First-principles data

Q: What does r²SCAN give for Cs₃Ca₂Br₇(001) surface (I4/mmm, #139)?
A: The surface energy σ is 0.09 J m-2.

Task: estimate the r2SCAN+rVV10 result for the (110) surface of In2TeSe2 (Cc) (remark: may be polar).
Answer: surface energy σ 0.49 J m-2

Task: estimate the r²SCAN result for Sr₂Pd₂Sb(201) surface (C2/c, #15).
Answer: surface energy σ 0.75 J m-2

Q: What does r²SCAN give for Ba₂BiTaO₆(111) surface (C2/m, #12)?
A: The surface energy σ is 0.56 J m-2.

Task: estimate the r2SCAN+rVV10 result for the (001) surface of AgIn4GaSe8 (P-42m).
Answer: surface energy σ 0.30 J m-2

Task: estimate the r2SCAN+rVV10 result for Ti₃CuO(130) surface (Cmcm, #63).
Answer: surface energy σ 2.10 J m-2

Task: estimate the r²SCAN result for Zr₄Sn₂CN(011) surface (Pmma, #51).
Answer: surface energy σ 1.41 J m-2

Q: What does r²SCAN give for the (100) surface of MnGe2Se4 (Pnma)?
A: The surface energy σ is 0.09 J m-2.

Q: What does r²SCAN give for the (102) surface of ZrFeSi (Pnma)?
A: The surface energy σ is 2.42 J m-2.

Task: estimate the r²SCAN result for BaAg(210) surface (Pnma, #62).
Answer: surface energy σ 0.44 J m-2

Task: estimate the r²SCAN result for the (110) surface of Sc2Ti2O7 (Fd-3m) (remark: perhaps lowered by a distortion).
Answer: surface energy σ 1.01 J m-2

Task: estimate the r2SCAN+rVV10 result for Hf₃ZrN(101̄) surface (P2/m, #10).
Answer: surface energy σ 2.15 J m-2

Task: estimate the r2SCAN+D4 result for Pa₂CCl₂(0001) surface (R3̄m, #166).
Answer: surface energy σ 0.12 J m-2

Task: estimate the r2SCAN+rVV10 result for a (213̄0) slab of trirubidium arsenide (Rb₃As) (P6₃/mmc, #194).
Answer: surface energy σ 0.30 J m-2

Q: What does r2SCAN+rVV10 give for the (201) surface of AuAlSe2 (P42/m)?
A: The surface energy σ is 0.39 J m-2.

Task: estimate the r²SCAN result for CsCl-type ScAg(110) surface.
Answer: surface energy σ 1.26 J m-2

Q: What does r²SCAN give for a (101̄2) slab of lanthanum dialuminide (LaAl₂) (P6/mmm, #191)?
A: The surface energy σ is 1.17 J m-2.

Task: estimate the r²SCAN result for the (011) surface of La3RuGe3 (Cmcm).
Answer: surface energy σ 0.96 J m-2

Task: estimate the r2SCAN+U result for Ca₂TaMoO₆(001) surface (P2₁/c, #14).
Answer: surface energy σ 1.44 J m-2

Task: estimate the r²SCAN result for the (12-31) surface of Y2Ni12As7 (P-6) (no spin).
Answer: surface energy σ 1.18 J m-2

Task: estimate the r²SCAN result for SrIr₄In₂Ge₄(112) surface (I4̄2m, #121) (remark: may be polar).
Answer: surface energy σ 1.35 J m-2

Q: What does r²SCAN give for Zr₆PtSb₂(112̄0) surface (P6̄2m, #189)?
A: The surface energy σ is 1.64 J m-2.

Q: What does r2SCAN+U give for LaY₇Cr₈Te₈O₄₈(0001) surface (P1̄, #2)?
A: The surface energy σ is 1.51 J m-2.

Q: What does r²SCAN give for the (112) surface of AgCdGaSe3 (Cm)?
A: The surface energy σ is 0.33 J m-2.